rSCAN predicts that a sheet of WMo2S4TeSe (remark: doubtful: it includes the strain energy of another functional's geometry) has a ΔE_mix vs. isostructural 2D WMo2S4Se2 and 2D WMo2S4Te2 of 7.597 meV atom⁻¹.